| Crystal | Space group | System | Method | Remark | Result |
|---|---|---|---|---|---|
| surface step Ru(acac)2(CO)2* → Ru(acac)2(CO)* + CO* on a slab of Ru(0001) carrying 13.2 preadsorbed Al atoms per nm² | - | 1.59 nm² cell, acac: acetylacetonate | RPBE//rev-vdW-DF2 | the barrier may be far too high, as the path may not begin at the reactant's lowest pose; the surface itself rearranges; the search may have missed a lower arrangement of the layer; it binds differently on the clean surface | energy of the transition state less that on the clean surface, both relative to the gas 0.82 eV |
| F-doped MgZnO2 (Pmc2₁), 3.12% F_O, 1.3×10²¹ cm⁻³ | - | ordered alloy, periodic array of neutral dopants, site beside 2 Mg and 2 Zn, at the undoped r2SCAN lattice, site symmetry m, no spin-orbit coupling | HSE06 on r2SCAN geometries | this method missed its lab check; another form is close in energy, and other methods may prefer it | theoretical change in the band gap on doping (between the host-like band edges) -0.211 eV |
| ligand-exchange pathway from SiBr4 + TiCl4 to SiBr3Cl + TiBrCl3 in the gas phase | - | - | ωB97M-V//ωB97X-D3(BJ) | - | Eckart tunneling factor at the highest transition state (100 °C) 1; Eckart tunneling factor at the highest transition state (200 °C) 1; Eckart tunneling factor at the highest transition state (300 °C) 1; Eckart tunneling factor at the highest transition state (400 °C) 1 |
| bare anatase TiO2(101) | - | ordered monolayer of the phosphonic acid C11H23O3P (R-PO(OH)2 → RPO3H* + H*, R = undec-10-enyl, H* on a surface anion), 2.58 molecules per nm², 1 per cell | rev-vdW-DF2 | this kind of calculation missed its lab check; such tilts were far too large | tilt of the tails from the surface normal 64 degrees |
| heavily selenium-doped germanium (Fd-3m, 3.12% of sites substituted, 1.4×10²¹ cm⁻³) | - | periodic array of neutral dopants, at the undoped r2SCAN lattice, no spin-orbit coupling, conduction band edge taken at L | HSE06 on r2SCAN geometries | not checked against measurements; the band edge that is followed isn't the host's outermost in this method | theoretical band gap of the undoped host 0.733 eV |
| a-In-Zn-O (cation ratio In:Zn = 2:1) | - | O atom (bonded to 2 In and 2 Zn; 2.81 Å from the defect) at interstitial H (charge -1; as H on metal; nearest metals In at 1.8 Å, In at 1.8 Å, In at 3.2 Å, In at 3.5 Å and In at 3.6 Å) | HSE06 on r2SCAN geometries | such values missed their lab check; a learned potential made the glass; usually not the lowest form at this charge; includes a lasting rearrangement of the glass | quadrupole coupling C_Q of ¹⁷O 3.85 MHz |
| amorphous mixed oxide of indium, gallium and zinc in the atomic proportions 1:3:6 | - | O atom (bonded to 1 In, 1 Ga and 2 Zn; to 1 In and 3 Zn without the defect; 1.72 Å from the defect) at an O vacancy (charge 0; the missing O was bonded to 2 Ga and 1 Zn; nearest metals Ga at 1.0 Å, Ga at 2.0 Å, Zn at 2.4 Å, Zn at 3.1 Å and Zn at 3.6 Å) | r2SCAN | such values missed their lab check; a learned potential made the glass | quadrupole coupling C_Q of ¹⁷O 2.95 MHz; field-gradient asymmetry η 0.89 |
| ordered Hf0.5Zr0.5O2 | Pc, #7 | Y_{Zr}–Y_{Zr} center, polar orthorhombic phase, Hf and Zr in alternate (001) planes, charge -1, spin 1/2, about C1 symmetry, nucleus: Zr with 7 O at 1.98 to 2.27 Å, 3.09 Å from the atom with the most spin | DD-PBE0 on HSE06 geometries | this charge is never the stable one | quadrupole coupling eQVzz/h of ⁹¹Zr 26.8 MHz; net spin on the atom (in its Voronoi cell) -0.006 electrons |
| ordered AlSb0.75As0.25 | P-43m, #215 | Au_{i}, an ordered alloy, in the growth that favours it most, with chemical potentials relative to the elements of -0.42 eV for Au | r2SCAN+rVV10 with HSE06 band edges | a lower state may be missing; not checked against measurements | formation energy with Fermi level at valence band top (charge +1) 1.06 eV; formation energy with Fermi level at valence band top (charge -1) 3.16 eV |
| InGaZnO4 | P2/m | Mg on Zn's site next to W on In's site, Ga and Zn ordered in rows, charge +1, spin 1, on the In site with 6 O at a mean 2.19 Å, about C1 symmetry, nucleus: Zn with 4 O at 1.96 to 2.04 Å, 3.55 Å from the atom with the most spin | r2SCAN on HSE06 geometries | sensitive to the k-mesh | quadrupole coupling eQVzz/h of ⁶⁷Zn 7.54 MHz; net spin on the atom (in its Voronoi cell) 0.002 electrons |
| a 6-atom Re cluster on monolayer 1T-PtSe2 | - | unreacted with the surface | HSE06+D3(BJ)//r2SCAN+rVV10 | the same calculation in r2SCAN+rVV10 missed its lab check; rests on an intact structure that is metastable against reacting with the surface | energy of the heaped or upright form less the flat-lying form -3.70 eV |
| amorphous SiOₓ with x = 1.5 (modelled as Si44O66) | - | one Ar atom, at one cell's lowest site, centred 3.36 Å from the nearest atom of the undisturbed glass, closest contact Ar to O 3.38 Å | r2SCAN on r2SCAN+rVV10 geometries | not checked against measurements; the glass is a bond-switching model | solution energy (from the free gas, negative if bound) -0.11 eV |
| rutile GeO2 | P42/mnm | Rh on Ge's site, charge +1, spin 1, about D2h symmetry, nucleus: Ge with 6 O at 1.87 to 1.95 Å, 3.47 Å from the atom with the most spin, mean of 4 alike | HSE06 | the isotropic part lacks core polarization | isotropic ⁷³Ge hyperfine coupling a 0.97 MHz; axial ⁷³Ge hyperfine coupling b (A∥ = a + 2b) -0.03 MHz |
| interstitial O near the interface of GeO2 on Ge(001) | - | 5.2 Å into the amorphous GeO2 from interface 1, bonded to 1 Ge + 1 O at charge 0, bonded to 2 Ge at charge -2 | HISS | one site in one model; shallow levels aren't counted; the defect moves or rebonds away from this site; its depth differs with its charge | stable charge with the Fermi level at the VBM of Ge 0.00 e; stable charge with the Fermi level at the CBM of Ge -2 e |
| bare α-Al2O3(0001) | - | reaction AlCl3(NMe3)2* + 3 H* (on O) → Al vacancy holding 3 H + AlCl3(NMe3)2(g) at a top Al atom (originally bonded to 3 O), 1.37 nm² cell | r2SCAN+rVV10 | not checked against measurements; a state may be metastable | desorption energy of the etch product 1.89 eV |
| Si-O bond cleavage of the [SiF3-OAl(OH)3]⁻ cluster (model of Al silicate) by HF (aq) | - | 3 further explicit waters, etchant at 1 mol/L, associative path | LC-ωPBE-D3(BJ)/SMD//B3LYP-D4 | this method missed its lab check; the metal has fewer neighbors than in many solids, so may react far more easily than its film; the metal may hold too few waters; forms with a further bridge, which can be much lower, were left out | Gibbs energy barrier at 25 °C (largest rise from the reactants or any minimum reached first) 35.6 kJ/mol; log10 of the Eyring rate per bond in s⁻¹ (25 °C, 1 mol/L of etchant) 6.6 |
| a-Ga-Zn-O (cation ratio Ga:Zn = 2:1) | - | Ga atom (with a share of the trapped electrons; neighbours O at 1.88 and 1.89 Å; nearest metal Ga at 2.59 Å; 4.17 Å from the defect) at interstitial H (charge -1; as a hydroxyl; nearest metals Ga at 2.2 Å, Ga at 2.2 Å, Zn at 2.4 Å, Ga at 2.9 Å and Ga at 3.1 Å) | r2SCAN | not checked against measurements; a learned potential made the glass; metals trap two of the electrons; without the cell's charged background, about 0.2 eV higher per unit of positive charge; with the core hole its sign may differ | initial-state Ga 1s binding-energy shift (relative to its element's mean in the defect-free film) 0.15 eV; initial-state Ga 1s binding-energy shift (relative to the same atom without the defect) -0.47 eV |
| monoclinic gallium oxide | - | Ca_{Ga}–Ti_{Ga} center, charge +1, spin 1/2, on the Ga site with 6 O at a mean 2.00 Å and the Ga site with 6 O at a mean 2.00 Å, about C1 symmetry, nucleus: Ga with 6 O at 1.94 to 2.08 Å, 4.39 Å from the atom with the most spin | PBEsol on HSE06 geometries | - | quadrupole coupling eQVzz/h of ⁶⁹Ga 11.9 MHz; net spin on the atom (in its Voronoi cell) 0.000 electrons |
| Ge(111) with a full monolayer of atomic H in atop positions | - | ordered monolayer of the alkyne C10H18 (Ge-H* + R-C≡CH → Ge-CH=CHR*, R = octyl), 4.81 molecules per nm², 2 per cell | rev-vdW-DF2 | - | number of gauche bonds in the tails 0 per cell; mean number of bonds to the surface 1 per molecule; mean bond length from the molecule's C to the surface's Ge 1.96 Å |
| La2Si2O7 in the amorphous state | - | reaction Si-O + HBr → Si-Br + H-O of one molecule with one Si-O bond, at one 1.63 Å bond picked as typical, with the attacked Si bonded to 4 O, and the leaving O to 1 Si and 2 La at angles of 103° and 134° to the bond | PBE0-D3(BJ) on r2SCAN+rVV10 geometries | a learned potential made the glass; the molecule splits at another bond first | theoretical gap of the cell at Γ (in the product) 6.88 eV |
| zinc-blende GaP | F-43m | Br on P's site | DD-RSH-CAM | - | transition level above valence band (+2/+1) 1.66 eV; transition level below conduction band (+2/+1) 0.65 eV; transition level above valence band (+1/0) 1.99 eV; transition level below conduction band (+1/0) 0.32 eV |
| α-cristobalite SiO2(101) with 4.9 single silanols per nm² | - | reaction O-SiH2I* + H2O + H2O → O-SiH2(OH)* + HI + H2O (co-reactant's ligand exchange; following O-H* + SiH2I2 → O-SiH2I* + HI; the grafted Si is bonded to one O of the surface), 1.63 nm² cell | ωB97M-V//r2SCAN+rVV10 with a CCSD(T) cluster correction | r2SCAN+rVV10 missed its lab check on barriers; a higher saddle may lie on the way | activation barrier (largest rise from a minimum to a saddle) 0.78 eV |
| titanium trialuminide | I4/mmm, #139 | D022 structure, in tension along [110], other stresses relaxed | r2SCAN | run without spin, though a magnetic state lies lower at the highest stress | strain energy (at 1% tensile strain) 1.4 meV/atom; strain energy (at 2.5% tensile strain) 8.0 meV/atom; strain energy (at 5% tensile strain) 29.4 meV/atom; strain energy (at 7.5% tensile strain) 61.2 meV/atom; strain energy (at 10% tensile strain) 100.6 meV/atom; strain energy (at 12.5% tensile strain) 145.1 meV/atom |
| aqueous cleavage of the Si-H bond of Si-H at a corner of a ten-atom cage cut from silicon and capped with H, as on a (111) face (a cluster model of silicon) by water (helped by NH3) | - | 3 further explicit waters, etchant at 1 mol/L, associative path | r2SCAN-D4/SMD//B3LYP-D4 | this method missed its lab check | Gibbs energy barrier at 25 °C (largest rise from the reactants or any minimum reached first) 104.7 kJ/mol; log10 of the Eyring rate per bond in s⁻¹ (25 °C, 1 mol/L of etchant) -5.5 |